Calculated properties

La7Bi2SbN2 (I4/mmm), Fe substituting for Bi, 1 in 4
functional: PET-OMat-S (machine-learned potential)
substitutional energy: 3.98 eV

LiYS2 (I4_1/amd), (100) surface plane, thickness t = 10.8 Å
functional: HSE06
E_surf: 0.47 J m⁻²

La2Au (Pnma), Ag_{Au}, 1-in-8 replacement
functional: HSE06
remark: doubtful: it includes the strain energy of another functional's geometry
substitutional energy: 1.25 eV

Ta2Si (I4/mcm), Li_{Si}, 1-in-8 replacement
functional: BEEF-vdW
N(E) within ~0.4 eV of EF: 0.607 states/eV per atom

Mn3Si4 (I4/mmm)
functional: PBEsol
lowest zone-centre optic mode frequency (negative when imaginary): 87.26 1/cm

Ag2Te2Se (C2/m), (100) surface plane, thickness t = 6.9 Å
functional: PBEsol
E_vac − EF: 4.59 eV

RhAuCu2 (P4/mmm)
functional: PBEsol
ΘD (elastic): 280.1 K

Mn2GeO4 (Pbam), (010) surface, 13.9 Å film
functional: LDA
remark: not the ground state
E_vac − EF: 4.30 eV

Mo3Re2S10 (Cm)
functional: rVV10
volume per atom: 18.4 Å³ per atom

ordered Si0.5Ge0.5 (P2_1/m), Ge_{Si}^{0} (next to 3 Ge and 1 Si), 48 atoms per supercell
functional: HSEsol
theoretical widest gap in the density of states around EF: 0.975 eV
theoretical ε(lowest unoccupied) − ε(highest occupied): 0.975 eV
experiment: Si0.5Ge0.5 (alloy, amorphous): optical gap 1.45 eV (film, hydrogenated a-Si,Ge:H, about 50 at.% Ge, glow discharge, Tauc plot)

Mg4CuGa (C2/c)
functional: PBEsol
theoretical bandgap: 0.00 eV

TiSn2 (Fddd), (010) surface plane, thickness t = 7.3 Å
functional: r²SCAN
mean nearest-neighbour (NN) spacing: 2.799 Å
film thickness measured between the outermost atomic centers: 6.094 Å
separation of the closest pair of atoms: 2.693 Å

In4NP3 (Pmm2), N_{P}^{0} (site 2 of 2), 32-atom supercell, referenced to the pure elements
functional: HSE06
energy of formation: 1.67 eV

AgCuAl2Se4 (I-42m), (100) surface plane, thickness t = 11.2 Å
functional: r²SCAN
valence band maximum below the vacuum level: 5.71 eV

Ti3ZnN (P6_3/mmc), As_{N}, 1-in-6 replacement
functional: AM05
N(E) within ~0.4 eV of EF: 0.612 states/eV per atom

TlI3 (Pnma), (010) surface plane, thickness t = 9.3 Å
functional: r²SCAN
valence band maximum below the vacuum level: 6.23 eV